Calculated properties

ωB97M-V/SMD//B3LYP-D4 predicts that the transition state in the aqueous oxidation of the Ge-H bond of Ge(GeH3)3-H (a cluster model of germanium) by HO2⁻ (3 further explicit waters, etchant at 1 mol/L, one-step oxidation; at this point: Ge-O forms, H-O forms, Ge-H breaks and O-O breaks) (remark: probably too high, as this functional overestimates saddles with a long O-O bond) has a Wiberg bond order between the central Ge and the leaving H of 0.63, a central Ge atomic charge (IAO) of 0.04 e, an IAO-derived partial atomic charge on the H being displaced of 0.08 e and a Ge-O Wiberg bond order (forming bond) of 0.16.

ωB97M-V/SMD//B3LYP-D4 predicts that the second transition state in the aqueous cleavage of the Ge-H bond of Ge(SiH3)(OH)2-H (a cluster model of SiGe) by water (3 further explicit waters, in pure water, associative path; at this point: Ge-H breaks and H transfer) has a Wiberg bond order between the central Ge and the leaving H of 0.37, a central Ge atomic charge (IAO) of 1.19 e and an IAO-derived partial atomic charge on the H being displaced of -0.27 e.

ωB97M-V/SMD//B3LYP-D4 predicts that the intermediate in the aqueous cleavage of the Ge-H bond of GeH(GeH3)F-H (a cluster model of germanium) by HF (3 further explicit waters, etchant at 1 mol/L, associative path; at this point: adduct) has a Wiberg bond order between the central Ge and the leaving H of 0.94, a central Ge atomic charge (IAO) of 0.76 e and an IAO-derived partial atomic charge on the H being displaced of -0.11 e.

ωB97M-V/SMD//B3LYP-D4 predicts that the second intermediate in the aqueous oxidation of the Ge-H bond of GeF3-H by H2O2 (3 further explicit waters, etchant at 1 mol/L, multistep oxidation; at this point: adduct) has a Wiberg bond order between the central Ge and the leaving H of 0.85, a central Ge atomic charge (IAO) of 1.53 e and an IAO-derived partial atomic charge on the H being displaced of -0.14 e.

ωB97M-V/SMD//B3LYP-D4 gives the first intermediate in the aqueous cleavage of the Ge-H bond of Ge(OH)3-H by OH⁻ (3 further explicit waters, etchant at 1 mol/L, associative path; at this point: adduct) a Wiberg bond order between the central Ge and the leaving H of 0.85, a central Ge atomic charge (IAO) of 1.44 e and an IAO-derived partial atomic charge on the H being displaced of -0.16 e.

ωB97M-V/SMD//B3LYP-D4 predicts that the second intermediate in the aqueous cleavage of the Ge-H bond of Ge(GeH3)F2-H (a cluster model of germanium) by F⁻ (3 further explicit waters, etchant at 1 mol/L, associative path; at this point: adduct) has a Wiberg bond order between the central Ge and the leaving H of 0.83, a central Ge atomic charge (IAO) of 1.19 e, an IAO-derived partial atomic charge on the H being displaced of -0.20 e and a new-bond Ge–O Wiberg index of 0.28.

ωB97M-V/SMD//B3LYP-D4 predicts that the transition state in the aqueous oxidation of the Ge-H bond of GeH(GeH3)2-H (a cluster model of germanium) by H2O2 (1 further explicit water, etchant at 1 mol/L, one-step oxidation; at this point: Ge-O forms, H-O forms, Ge-H breaks and O-O breaks) (remark: probably too high, as this functional overestimates saddles with a long O-O bond) has a Wiberg bond order between the central Ge and the leaving H of 0.58, a central Ge atomic charge (IAO) of 0.19 e, an IAO-derived partial atomic charge on the H being displaced of 0.06 e and a Ge-O Wiberg bond order (forming bond) of 0.13.

ωB97M-V/SMD//B3LYP-D4 gives the transition state in the aqueous oxidation of the Ge-H bond of Ge(GeH3)2(OH)-H (a cluster model of germanium) by H2O2 (3 further explicit waters, etchant at 1 mol/L, one-step oxidation; at this point: Ge-O forms, H-O forms, Ge-H breaks, O-O breaks and H transfer) (remark: probably too high, as this functional overestimates saddles with a long O-O bond) a Wiberg bond order between the central Ge and the leaving H of 0.61, a central Ge atomic charge (IAO) of 0.59 e, an IAO-derived partial atomic charge on the H being displaced of 0.01 e and a Ge-O Wiberg bond order (forming bond) of 0.11.